Computed values

When (CH₃)₃CNH₂* → CH₃C(CH₂)(CH₃)NH₂* + H* on Ir(111) at an hfac precoverage of 1.9 nm⁻² (1.61 nm² cell, hfac: hexafluoroacetylacetonate) is calculated with r2SCAN+rVV10//rev-vdW-DF2 (remark: the same calculation in rev-vdW-DF2 missed its lab check on clean surfaces' barriers), the E_a from the adsorbed reactant is 0.53 eV. When the Mg_C–B_C pair in cubic diamond (carbon) (charge 0, Cs but nearly C3v symmetry, local vibrational mode: the 2nd highest of 2) is calculated with r2SCAN, the harm. freq. is 1378 1/cm and the ω_harm (defect B: ¹¹B → ¹⁰B) is 1400 1/cm.